{"formula": "vacant O site near the amorphous Al₂O₃/monolayer WSe₂ interface", "case": "z = 3.2 Å into a-Al₂O₃ (z = 0 at interface 1), bonding neighbors: 4 Al", "xc": "TASK", "remark": "one site in one model; shallow levels aren't counted; includes a wider rearrangement of the stack; the defect moves or rebonds away from this site; a lower structure may be missing", "equilibrium defect charge for any Fermi-level position within the band gap of monolayer WSe₂ [e]": 2}
{"formula": "O vacancy with 2 La in place of 2 Hf beside it near the interface of amorphous HfO2 on monolayer WSe2", "case": "depth in a-HfO₂ = 2.0 Å, relative to interface 1", "xc": "r2SCAN+rVV10", "remark": "one site in one model; shallow levels aren't counted", "equilibrium defect charge for any Fermi-level position within the band gap of monolayer WSe₂ [e]": 0.00}